First-principles data

HSE06 on r2SCAN geometries predicts that a Ga atom (bonded to 4 O at 1.81 to 1.91 Å) in amorphous gallium-zinc oxide (2:1 Ga:Zn) (defect-free, melt-quenched sample 8) (remark: such values missed their lab check; a learned potential made the glass) has a ⁷¹Ga NMR quadrupolar coupling parameter C_Q of 19.3 MHz.
r²SCAN gives a Ga atom (neighbours O at 1.82, 1.86 and 1.86 Å; H at 1.65 Å; nearest metal In at 3.14 Å; 1.65 Å from the defect) at an O vacancy holding one H (charge +1; as H on metal; the missing O was bonded to 2 In, 1 Ga and 1 Zn; nearest metals Ga at 1.9 Å, In at 2.3 Å, Zn at 2.5 Å, In at 2.7 Å and In at 3.9 Å) in amorphous oxide with a metal composition of In:Ga:Zn = 4:1:1 (remark: such values missed their lab check; a learned potential made the glass) a ⁷¹Ga NMR quadrupolar coupling parameter C_Q of -11.3 MHz and a quadrupolar asymmetry of 0.65.
HSE06 on r2SCAN geometries predicts that a Ga atom (bonded to 4 O; 3.25 Å from the defect) at interstitial H (charge +1; as a hydroxyl; nearest metals Ga at 2.4 Å, Ga at 2.5 Å, Ga at 3.0 Å, Ga at 3.1 Å and Ga at 3.2 Å) in a-Ga2O3 (remark: such values missed their lab check; a learned potential made the glass) has a ⁷¹Ga NMR quadrupolar coupling parameter C_Q of 11.4 MHz.
LAK on r2SCAN geometries predicts that a Ga atom (bonded to 4 O; to 5 O without the defect; 3.38 Å from the defect) at an O vacancy holding one H (charge -1; as H on metal; the missing O was bonded to 1 In, 1 Ga and 1 Zn; nearest metals Zn at 1.9 Å, Ga at 1.9 Å, In at 2.2 Å, Ga at 3.2 Å and In at 3.7 Å) in amorphous oxide with a metal composition of In:Ga:Zn = 3:2:1 (remark: such values missed their lab check; a learned potential made the glass; metals trap two of the electrons, and in HSE06 such forms are almost never as stable as charge +1) has a ⁷¹Ga NMR quadrupolar coupling parameter C_Q of 22.3 MHz.
r²SCAN predicts that a Ga atom (bonded to 4 O; 3.57 Å from the defect) at interstitial H (charge -1; as H on metal; nearest metals Ga at 1.5 Å, Zn at 2.8 Å, Zn at 2.9 Å, Ga at 3.1 Å and Ga at 3.2 Å) in amorphous gallium-zinc oxide (1:1 Ga:Zn) (remark: such values missed their lab check; a learned potential made the glass; usually not the lowest form at this charge) has a ⁷¹Ga NMR quadrupolar coupling parameter C_Q of 27.9 MHz and a quadrupolar asymmetry of 0.48.
HSE06 on r2SCAN geometries gives a Ga atom (bonded to 4 O; 3.88 Å from the defect) (the higher in coupling of 2 such) at an O vacancy holding two H (charge +2; as one H on metal and a hydroxyl; the missing O was bonded to 3 Ga; nearest metals Ga at 2.0 Å, Ga at 2.1 Å, Ga at 2.3 Å, Ga at 2.8 Å and Ga at 3.1 Å) in amorphous In-Ga oxide (In:Ga = 1:2) (remark: such values missed their lab check; a learned potential made the glass) a ⁷¹Ga NMR quadrupolar coupling parameter C_Q of 11.5 MHz.
HSE06 on r2SCAN geometries gives a Ga atom (bonded to 4 O; 2.67 Å from the defect) at interstitial H (charge +1; as a hydroxyl; nearest metals Ga at 2.4 Å, Zn at 2.6 Å, Ga at 2.7 Å, Ga at 2.9 Å and Zn at 3.0 Å) in amorphous In-Ga-Zn oxide (In:Ga:Zn = 1:3:2) (remark: such values missed their lab check; a learned potential made the glass) a ⁷¹Ga NMR quadrupolar coupling parameter C_Q of 16.6 MHz.
r²SCAN predicts that a Ga atom (bonded to 4 O; 3.51 Å from the defect) at an O vacancy (charge 0; the missing O was bonded to 2 In and 2 Zn; nearest metals Zn at 1.6 Å, Zn at 1.7 Å, In at 2.0 Å, In at 2.3 Å and Ga at 3.3 Å) in amorphous oxide with a metal composition of In:Ga:Zn = 5:1:3 (remark: such values missed their lab check; a learned potential made the glass; the structure isn't a minimum in HSE06) has a ⁷¹Ga NMR quadrupolar coupling parameter C_Q of -8.6 MHz and a quadrupolar asymmetry of 0.27.
HSE06 on r2SCAN geometries predicts that a Ga atom (bonded to 4 O; 3.56 Å from the defect) at interstitial H (charge -1; as H on metal; nearest metals Zn at 1.6 Å, Zn at 1.8 Å, Zn at 2.7 Å, Zn at 3.0 Å and Ga at 3.1 Å) in amorphous oxide with a metal composition of In:Ga:Zn = 1:1:4 (remark: such values missed their lab check; a learned potential made the glass; usually not the lowest form at this charge) has a ⁷¹Ga NMR quadrupolar coupling parameter C_Q of -12.4 MHz.
r²SCAN gives a Ga atom (bonded to 5 O; 3.14 Å from the defect) at an O vacancy (charge +2; the missing O was bonded to 1 In and 2 Ga; nearest metals Ga at 2.4 Å, Ga at 2.6 Å, In at 2.6 Å, In at 3.0 Å and Ga at 3.1 Å) in amorphous indium-gallium oxide (1:5 In:Ga) (remark: such values missed their lab check; a learned potential made the glass; includes a lasting rearrangement of the glass) a ⁷¹Ga NMR quadrupolar coupling parameter C_Q of -8.7 MHz and a quadrupolar asymmetry of 0.58.
r²SCAN gives a Ga atom (bonded to 5 O; 3.38 Å from the defect) at an O vacancy (charge +2; the missing O was bonded to 2 Ga and 1 Zn; nearest metals Ga at 1.6 Å, Ga at 2.4 Å, Zn at 2.8 Å, Ga at 3.4 Å and Ga at 3.6 Å) in amorphous gallium-zinc oxide (5:1 Ga:Zn) (remark: such values missed their lab check; a learned potential made the glass) a ⁷¹Ga NMR quadrupolar coupling parameter C_Q of 5.6 MHz and a quadrupolar asymmetry of 0.54.
r²SCAN gives a Ga atom (bonded to 4 O at 1.78 to 1.94 Å) in amorphous oxide with a metal composition of In:Ga:Zn = 1:4:1 (defect-free, melt-quenched sample 6) (remark: such values missed their lab check; a learned potential made the glass) a ⁷¹Ga NMR quadrupolar coupling parameter C_Q of 24.1 MHz and a quadrupolar asymmetry of 0.43.
HSE06 on r2SCAN geometries gives a Ga atom (bonded to 4 O; 3.40 Å from the defect) at interstitial H (charge -1; as H on metal; nearest metals Zn at 1.6 Å, Zn at 1.7 Å, Zn at 2.9 Å, Zn at 3.1 Å and Zn at 3.2 Å) in amorphous oxide with a metal composition of In:Ga:Zn = 1:3:6 (remark: such values missed their lab check; a learned potential made the glass; usually not the lowest form at this charge; includes a lasting rearrangement of the glass) a ⁷¹Ga NMR quadrupolar coupling parameter C_Q of 16.5 MHz.
LAK on r2SCAN geometries predicts that a Ga atom (bonded to 5 O; 3.54 Å from the defect) at an O vacancy holding one H (charge -1; as H on metal; the missing O was bonded to 1 In, 1 Ga and 1 Zn; nearest metals Ga at 1.8 Å, Zn at 2.5 Å, In at 2.6 Å, Zn at 3.0 Å and In at 3.5 Å) in amorphous oxide with a metal composition of In:Ga:Zn = 4:2:3 (remark: such values missed their lab check; a learned potential made the glass; it may ionize in a larger cell; metals trap two of the electrons, and in HSE06 such forms are almost never as stable as charge +1) has a ⁷¹Ga NMR quadrupolar coupling parameter C_Q of 21.8 MHz.
LAK on r2SCAN geometries predicts that a Ga atom (bonded to 4 O; 3.13 Å from the defect) at an O vacancy (charge 0; the missing O was bonded to 1 In, 1 Ga and 2 Zn; nearest metals Ga at 1.6 Å, In at 1.6 Å, Zn at 2.7 Å, Zn at 2.9 Å and Ga at 3.1 Å) in amorphous oxide with a metal composition of In:Ga:Zn = 1:1:2 (remark: such values missed their lab check; a learned potential made the glass) has a ⁷¹Ga NMR quadrupolar coupling parameter C_Q of 22.3 MHz.
LAK on r2SCAN geometries gives a Ga atom (bonded to 6 O; 3.62 Å from the defect) at interstitial H (charge -1; as H on metal; nearest metals In at 1.8 Å, In at 2.1 Å, Ga at 2.7 Å, In at 3.2 Å and Ga at 3.4 Å) in amorphous indium-gallium oxide (1:1 In:Ga) (remark: such values missed their lab check; a learned potential made the glass; usually not the lowest form at this charge; includes a lasting rearrangement of the glass) a ⁷¹Ga NMR quadrupolar coupling parameter C_Q of -13.2 MHz.
r²SCAN gives a Ga atom (bonded to 5 O; 3.60 Å from the defect) at an O vacancy holding one H (charge +1; as H on metal; the missing O was bonded to 3 In and 1 Ga; nearest metals In at 2.2 Å, In at 2.2 Å, In at 2.2 Å, Ga at 2.3 Å and Ga at 4.0 Å) in amorphous indium-gallium oxide (2:1 In:Ga) (remark: such values missed their lab check; a learned potential made the glass) a ⁷¹Ga NMR quadrupolar coupling parameter C_Q of 17.4 MHz and a quadrupolar asymmetry of 0.51.
HSE06 on r2SCAN geometries predicts that a Ga atom (bonded to 4 O; to 5 O without the defect; 2.40 Å from the defect) at an O vacancy holding one H (charge +1; as H on metal; the missing O was bonded to 3 In and 1 Ga; nearest metals In at 2.3 Å, In at 2.4 Å, Ga at 2.4 Å, In at 2.5 Å and Ga at 2.8 Å) in amorphous oxide with a metal composition of In:Ga:Zn = 2:3:1 (remark: such values missed their lab check; a learned potential made the glass) has a ⁷¹Ga NMR quadrupolar coupling parameter C_Q of 13.4 MHz.
HSE06 on r2SCAN geometries gives a Ga atom (bonded to 5 O at 1.85 to 2.29 Å) in amorphous Ga-Zn oxide (Ga:Zn = 1:5) (defect-free, quenched sample 6) (remark: such values missed their lab check; a learned potential made the glass) a ⁷¹Ga NMR quadrupolar coupling parameter C_Q of -14.0 MHz.
LAK on r2SCAN geometries gives a Ga atom (bonded to 4 O; 3.54 Å from the defect) at interstitial H (charge -1; as H on metal; nearest metals In at 1.8 Å, In at 2.2 Å, Ga at 2.7 Å, Zn at 2.8 Å and Ga at 2.9 Å) in amorphous oxide with a metal composition of In:Ga:Zn = 2:1:2 (remark: such values missed their lab check; a learned potential made the glass; usually not the lowest form at this charge) a ⁷¹Ga NMR quadrupolar coupling parameter C_Q of -8.2 MHz.